Computed values

According to r2SCAN+rVV10, KSrCu2Sb2 [P-3m1, #164] has a bulk elastic modulus of 42 GPa. According to DFT-r2SCAN, Bi2Mg4O9 [P-3c1] has a r2SCAN-BTE κl ∥ a at room temperature of 7.49 W m-1 K-1, a b-axis κl at room temperature obtained by solving the BTE with the r²SCAN functional of 7.49 W m-1 K-1, a lattice thermal conductivity κL in the c direction at room temperature from the phonon BTE with the r2SCAN functional of 9.07 W m-1 K-1, a r2SCAN BTE mean free path Λ50 at 50% thermal conductivity accumulation at room temperature of 95.0 nm, an average LTC at room temperature excluding isotope scattering, from r2SCAN Boltzmann transport calculations of 8.09 W m-1 K-1 and a relative weight of four-phonon processes in the scattering of heat-conducting phonons at room temperature (r2SCAN Boltzmann transport) of 3.0 %. According to DFT-r2SCAN, Ti2SiC MAX phase has a mass density of 4.39 g/cm^3, a formation energy ΔEcp relative to the most competing phases of 34 meV atom⁻¹, an energy of cohesion of 6.27 eV atom⁻¹ and a D(EF) of 0.36 per eV per atom. At the r2SCAN+rVV10 level, a (031) slab of (ClF4)(BF4) [Amm2, #38] (remark: perhaps lowered by a distortion) shows a surface energy γ of 0.21 J m⁻². At the DFT-r2SCAN level, Ti5Si4 [Pnma, #62] shows a mass density of 4.30 g/cm^3, a formation energy ΔEcp relative to the most competing phases of -17 meV atom⁻¹, an energy of cohesion of 5.49 eV atom⁻¹ and a D(EF) of 0.52 per eV per atom. As measured, Ti5Si4 (tetragonal, P41212) has a density of 4.25 g/cm³. According to DFT-r2SCAN, K2InGaSn4 [Cc, #9] has a shear elastic modulus of 28 GPa. According to HSE06, with r2SCAN's spin-orbit correction, GaAlN2 [P3m1, #156] has a calculated photodiode band gap of 4.25 eV. According to DFT-r2SCAN, LiNdO2 [P21/c] has a clamped-ion permittivity ε∞ computed with the r2SCAN functional of 4.10. At the DFT-r2SCAN level, tialite (aluminium titanate) shows a shear elastic modulus of 105 GPa and a Young's modulus of 268 GPa. In the lab, Al2TiO5 (Cmcm) shows a Young's modulus of 18 GPa (300 to 1260 K, mean over range, likely microcracked ceramic). According to DFT-HSE06, Ba3Gd2W2O12 [Pn-3m, #224] has a V/N of 15.6 A^3/atom. According to Meep, on r2SCAN with the gap of HSE06, GaAl3Se6 [P3, #143] has a WGP extinction ratio at 193 nm of 34.4 dB and a wire grid polarizer transmission (193 nm) of 25 %. According to DFT-r2SCAN, BaCa4Se5 [R-3m, #166] has a formation enthalpy of -2.31 eV atom⁻¹. At the DFT-r2SCAN level, the (110) surface of Ba2MoO5 [Pna21] shows a surface energy γ of 0.48 J m⁻². According to Boltzmann equation in PET-MAD, on a structure that the potential relaxed and DFT didn't, LaAuO2 [R-3m, #166] (temperature: 300) has a proportion of lattice thermal conductivity due to interband phonon tunnelling at room temperature (Boltzmann transport, machine-learned interatomic potential) of 1.14 %, a four-phonon scattering rate normalized to the total rate for heat-carrying phonons at room temperature (BTE with MLP force constants) of 18.8 %, a phonon mean free path at 50% cumulative lattice thermal conductivity at room temperature (BTE, machine-learning potential) of 53.9 nm, a κL along a at room temperature (MLIP, BTE) of 8.79 W m-1 K-1, a κph,b (300 K, MLIP + BTE) of 8.79 W m-1 K-1 and a lattice thermal conductivity κL in the c direction at room temperature from the phonon BTE with a machine learning interatomic potential of 10.95 W m-1 K-1. According to Boltzmann equation in PET-MAD, on a structure that the potential relaxed and DFT didn't, LiCo4GaO8 [F-43m, #216] (temperature: 300) has a proportion of lattice thermal conductivity due to interband phonon tunnelling at room temperature (Boltzmann transport, machine-learned interatomic potential) of 0.64 %, a four-phonon scattering rate normalized to the total rate for heat-carrying phonons at room temperature (BTE with MLP force constants) of 2.0 %, a phonon mean free path at 50% cumulative lattice thermal conductivity at room temperature (BTE, machine-learning potential) of 233.7 nm, a κL along a at room temperature (MLIP, BTE) of 78.38 W m-1 K-1, a κph,b (300 K, MLIP + BTE) of 78.38 W m-1 K-1 and a lattice thermal conductivity κL in the c direction at room temperature from the phonon BTE with a machine learning interatomic potential of 78.38 W m-1 K-1. According to DFT-r2SCAN, SrCdZnSb2 [P3m1] has a mass density of 5.80 g/cm^3 and an energy of cohesion of 2.49 eV atom⁻¹. According to an independent-particle absorption spectrum (r2SCAN+rVV10, shifted to HSE06's gap), InGaTe5 [I-4] has a calculated absorption onset offset E_onset − Eg of 0.05 eV. According to DFT-r2SCAN, a (0001) slab of sodium fluorotitanate [R3, #146] has a surface energy γ of 0.33 J m⁻². According to DFT-r2SCAN, ZnGa2SnN4 [I-42m] (temperature: 300) has a r2SCAN Boltzmann-transport lattice thermal conductivity κl along the best-conducting direction at room temperature of 76.48 W m-1 K-1, an average LTC at room temperature excluding isotope scattering, from r2SCAN Boltzmann transport calculations of 88.14 W m-1 K-1, a relative weight of four-phonon processes in the scattering of heat-conducting phonons at room temperature (r2SCAN Boltzmann transport) of 4.6 %, a r2SCAN BTE mean free path Λ50 at 50% thermal conductivity accumulation at room temperature of 267.3 nm, a r2SCAN-BTE κl ∥ a at room temperature of 76.48 W m-1 K-1 and a b-axis κl at room temperature obtained by solving the BTE with the r²SCAN functional of 76.48 W m-1 K-1. At the DFT-r2SCAN level, a (211) slab of LaSeS [P4bm, #100] shows a surface energy γ of 0.55 J m⁻². At the DFT-r2SCAN level, HfZr3O8 [P-43m] shows a mass density of 7.22 g/cm^3, a formation energy ΔEcp relative to the most competing phases of 41 meV atom⁻¹ and an energy of cohesion of 7.56 eV atom⁻¹. At the DFT-r2SCAN level, Ti5O4N3 [C2/m, #12] shows a width of the energy window where the principal components of Re ε differ in sign of 0.00 eV, a CIELAB chroma C*ab of 15, a perceptual lightness L* of 50, an a* (redness/greenness) of 15, a b* (yellowness/blueness) of 4 and a lowest plasma energy ħω_p over all polarisations of 2.57 eV. According to r2SCAN+rVV10, Cs6PdH2 [P-3m1, #164] has a calculated band-gap energy of 0.00 eV. At the HSE06 with independent particles level, GeSe [Cmc21] (wavelength: 2000) shows an α_HSE06(2000 nm) of 0 per μm and an electronic dielectric constant ε∞ (HSE06, IPA) of 19.89.